Simulation summary

With DFT-r2SCAN, we obtain for In$_{3}$Ag$_{2}$Hf$_{3}$ in Immm, orthorhombic an interband ε$_{2}$ at 0.5 eV of 45, an interband ε$_{2}$ at 0.75 eV of 35, an interband ε$_{2}$ at 1 eV of 32, an interband ε$_{2}$ at 1.25 eV of 26, an interband ε$_{2}$ at 1.5 eV of 24 and an interband ε$_{2}$ at 2 eV of 23.

Calculations on NbAs in P-6m2 with DFT-r2SCAN yield an ε′(633 nm) of 8.7 and an Im(ε) at 633 nm of 23.

With DFT-r2SCAN, we obtain for KLaN$_{4}$H$_{8}$ in C2/c, monoclinic a nearest-neighbour N–H distance of 1.02 Å, a nearest-neighbour La–N distance of 2.49 Å and a nearest-neighbour K–N distance of 2.89 Å.

Calculations on UAgRbSe$_{3}$ in Cmcm, orthorhombic with r2SCAN+rVV10 yield an absolute difference between majority- and minority-spin VBM energies of 0.91 eV and a spin splitting between the conduction band edges of 0.94 eV.

Calculations on BiZnF6 in R-3 with DFT-r2SCAN yield a volume-specific absorption cross-section σ$_{abs}$/V of a small sphere in H₂O (400–700 nm) of 12 μm²/μm³ and a volume-specific absorption cross-section σ$_{abs}$/V of a small sphere in H₂O (700–1350 nm) of 4.4 μm²/μm³.

With DFT-r2SCAN, we obtain for strontium pentafluoroaluminate (SrAlF$_{5}$) in P2$_{1}$2$_{1}$2$_{1}$, orthorhombic a ΔE$_{f}$ of -4.05 eV/atom.

Calculations on NpFeSr$_{2}$O$_{6}$ in P2$_{1}$/c, monoclinic with r2SCAN+U yield an E above hull of 9 meV atom⁻¹, a crystallographic density D$_{x}$ of 6.79 g/cm3 and a DFT+SOC formation energy of -3.036 eV/atom.

Calculations on MnCs$_{2}$GeBr$_{6}$ in Fm-3m, cubic with r2SCAN+U+rVV10 yield an E above hull of 26 meV atom⁻¹ and a crystallographic density D$_{x}$ of 4.50 g/cm3.

With DFT-r2SCAN, we obtain for Ti6Ga2C in Fm-3m an unscreened Drude plasma energy of 2.28 eV, a lowest volume plasmon energy E$_{p}$ of 16.42 eV, a solar absorptance α$_{s}$ (opaque) of 47 %, a visible light transmittance of a 10 nm film of 23 % and an avg. Im ε$_{inter}$ for λ from 800 to 2500 nm of 32.

With DFT-r2SCAN, we obtain for PbCuHo in P6$_{3}$mc, hexagonal a Pb 6p orbital occupancy per atom of 3.3 and an occupied Pb 6p band center relative to the Fermi level of -2.79 eV.

Calculations on Pt$_{3}$Ni$_{12}$Fe in P4/mmm, tetragonal with DFT-r2SCAN yield a mean atomic volume of 11.6 A^3/atom.

With DFT-r2SCAN, we obtain for BaCaN4 in C2 a mean atomic volume of 15.7 A^3/atom.